First-principles data

We ran DFT (r2SCAN) on Co2CuGe3 (Pmc2_1) and found that its E_form is 0.0 eV/atom. We ran DFT (r2SCAN) on the (113) surface plane of CrRu4Ga2Al (P4/mmm) and found that its surface energy per unit area is 2.4 J/m². When Mn2FeO3 (Ibam) is calculated with hybrid DFT (HSE06), the calculated Eg is 2.2 eV. We ran DFT (r2SCAN) on Al2WO5 (Pnnm) and found that its total magnetic moment per atom is 0.0 Bohr magnetons per atom. We ran DFT (r2SCAN) on RbAgSnBi2 (Pnma) and found that its E_form is -0.1 eV/atom. We ran DFT (r2SCAN) on VTlH (P4/nmm) and found that its average volume per atom is 15 Å³/atom. When Y2PtO5 (C2/c) is calculated with DFT (r2SCAN), the theoretical density is 6.35 g/cc, the energy relative to the most stable decomposition products is 165 meV/atom and the E_coh per atom is 6.11 eV/atom. When the (001) surface plane of YCoAl4 (Pmma) (nonmagnetic calculation) is calculated with DFT (r2SCAN), the vacuum work function is 3.7 eV. We ran DFT (r2SCAN) on YRh2Pt5Al4 (I4/mmm) and found that its elastic shear modulus is 84 GPa and its elastic modulus (E) is 220 GPa. We ran r²SCAN+U+rVV10 on Bi3NiO6 (P-1) and found that its calculated minimum direct band gap is 1.58 eV. We ran DFT (r2SCAN) on YScF6 (Pmn2_1) and found that its E_form is -4.3 eV/atom. We ran DFT (r2SCAN) on ordered W0.5Mo0.5 (Fd-3m) and found that its E_form is 0.0 eV/atom.